Calculated properties

compound; space group; theory; result
LiLuO2; I41/amd, tetragonal; r2SCAN meta-GGA; net magnetic moment 0.00 μB per atom
Be4Ni3Al5O16; P-1, triclinic; HSE06 hybrid DFT; "computed least direct gap 2.44 eV; density 4.35 g/cm³; energy above competing phases 46 meV/atom"